MgZn<sub>2</sub>Se<sub>3</sub> [Cc, no. 9]
functional: DFT (r2SCAN)
density ρ: 4.55 g/cm3
E<sub>compound</sub> − E<sub>competing</sub> phases: 12 meV atom⁻¹
crystal binding energy relative to isolated atoms: 3.08 eV atom⁻¹

n = 3 Ruddlesden-Popper Ca<sub>4</sub>Mn<sub>3</sub>O<sub>10</sub>
functional: r2SCAN+U
bulk elastic modulus: 172 GPa

Sc<sub>2</sub>SnSb [Cmcm, no. 63]
functional: r2SCAN+rVV10
G: 38 GPa
elastic modulus (E): 97 GPa

MgMo<sub>2</sub>O<sub>7</sub> [P2<sub>1</sub>/c, no. 14]
functional: hybrid DFT (HSE06)
optical dielectric constant: 2.81
lowest Γ-point optical vibrational wavenumber: 37 cm^-1
highest optical phonon frequency for q → 0 including the nonanalytic term: 1064 cm^-1

LaSbS<sub>3</sub>(001) surface [Pnma, no. 62], slab: large
functional: the study of adsorption in HSE06+D4 (starting from r2SCAN+rVV10's structures)
adsorption energy of hydrogen from HSE06 with the D4 dispersion correction: 0.68 eV

U<sub>2</sub>Ge<sub>3</sub>Si<sub>3</sub>(112) surface [Pmmm, no. 47]
functional: DFT (r2SCAN)
surface energy σ: 1.04 J/m2

Cu<sub>2</sub>MgSnTe<sub>4</sub> [I-42m, no. 121]
functional: hybrid DFT (HSE06)
hole Fermi surface complexity factor (HSE06): 1.6
m<sub>h</sub>* in the lightest direction (HSE06): 0.45 m_0
HSE06-calculated hole mass m<sub>h</sub> along the highest-mass direction: 0.48 m_0
minimum vertical separation between the two highest valence bands near the VBM (HSE06): 0.01 eV
assured hole Fermi surface complexity factor (HSE06): 1.6
assured hole density-of-states effective mass (HSE06): 0.63 m_0

Hf<sub>3</sub>Sb(110) surface [I-4, no. 82]
functional: DFT (r2SCAN)
remark: on (110), with the saddle 0.87 eV below the gas
r2SCAN H<sub>2</sub>O(g) dissociative chemisorption barrier: 0.00 eV

Ba5Bi3O [Pnma], (010) surface
functional: the study of adsorption in HSE06 (starting from r2SCAN's structures)
E<sub>ad</sub> of H using HSE06: -0.502 eV

Mo<sub>2</sub>AlSi<sub>3</sub> [P4mm, no. 99]
functional: DFT (r2SCAN)
magnetic moment per atom: 0.00 μB/atom

La<sub>2</sub>Ni<sub>2</sub>Zn [Immm, no. 71]
functional: DFT (r2SCAN)
bulk elastic modulus: 74 GPa

NbBe<sub>8</sub>Sn<sub>7</sub>As<sub>16</sub> [I-4, no. 82]
functional: r2SCANh
density ρ: 5.18 g/cm3
E<sub>compound</sub> − E<sub>competing</sub> phases: 67 meV atom⁻¹

Be<sub>2</sub>C(111) surface [Fm-3m, no. 225]
functional: DFT (r2SCAN)
IP: 3.49 eV

rhombohedral BiAlO<sub>3</sub> [R3c, no. 161]
functional: hybrid DFT (HSE06)
calculated minimum direct band gap: 4.22 eV
density ρ: 8.49 g/cm3
E<sub>compound</sub> − E<sub>competing</sub> phases: 70 meV atom⁻¹
measured: density 8.201 g/cm³ (perovskite, from unit-cell volume)

Hf<sub>3</sub>GaN(130) surface [Cmcm, no. 63]
functional: RPBE
H adsorption energy (RPBE): -1.13 eV

PdAsSe(100) surface [P2<sub>1</sub>3, no. 198]
functional: the study of adsorption in HSE06 (starting from r2SCAN's structures)
OH adsorption energy (HSE06): 0.25 eV
E<sub>ad</sub> of O using HSE06: 1.65 eV
HSE06 adsorption energy of O relative to that of OH: 1.40 eV